DFT results

formula	symmetry	case	functional	N(E) within ~0.4 eV of E_F [states/eV per atom]
strontium iridium gold carbide (Sr2IrAuC)	P4/mmm, No. 123	C-site B (B_C), 1 in 6	GGA-PBEsol	0.395